Calculations on monoclinic KAsS2 (Cc) with r2SCAN+rVV10 yield a bulk modulus B_0 of 12 GPa. With DFT (r2SCAN), we obtain for half-Heusler HfPdSn (F-43m) a bulk modulus B_0 of 135 GPa. Calculations on orthorhombic YNiSi3 (Cmmm) with DFT (r2SCAN) yield a bulk modulus B_0 of 128 GPa. Calculations on CaTaN2 (R-3m) with DFT (r2SCAN) yield a bulk modulus B_0 of 215 GPa. Calculations on tetragonal NaLaO2 (I41/amd) with DFT (r2SCAN) yield a bulk modulus B_0 of 87 GPa. Calculations on tetragonal ScRhAl5 (P4/mmm) with DFT (r2SCAN) yield a bulk modulus B_0 of 110 GPa. Calculations on tetragonal NaGaSe2 (I-42d) with DFT (r2SCAN) yield a bulk modulus B_0 of 32 GPa. Calculations on orthorhombic Dy5ZrS8 (Immm) with DFT (PBEsol) yield a bulk modulus B_0 of 75 GPa. Calculations on orthorhombic LuSF (Pnma) with DFT (r2SCAN) yield a bulk modulus B_0 of 95 GPa. Calculations on hexagonal MgCo3SiB (P-62m) (nonmagnetic calculation) with DFT (r2SCAN) yield a bulk modulus B_0 of 208 GPa. With DFT (r2SCAN), we obtain for orthorhombic BiRhO3 (Pnma) a bulk modulus B_0 of 194 GPa. Calculations on YNiF7 (P312) with r2SCAN+U yield a bulk modulus B_0 of 55 GPa.